At the transition-state theory on RPBE//r2SCAN+rVV10 level, the reaction O-Cu(hfac)* + H2 → O-CuH* + Hhfac (co-reactant's ligand exchange; following O-H* + Cu(hfac)2 → O-Cu(hfac)* + Hhfac; the grafted Cu is bonded to one O of the surface) on α-cristobalite SiO₂(101) with single silanols (one OH per surface Si) at 4.9 per nm² (A = 1.63 nm² per surface cell) (remark: r2SCAN+rVV10 missed its lab check on barriers) shows a log10 of the number of barrier crossings per second per free site from the gas at 1 Torr, 100 °C of -11.9, a log10 of the number of barrier crossings per second per free site from the gas at 1 Torr, 200 °C of -8.6, a log10 of the number of barrier crossings per second per free site from the gas at 1 Torr, 300 °C of -6.4 and a log10 of the number of barrier crossings per second per free site from the gas at 1 Torr, 400 °C of -4.9.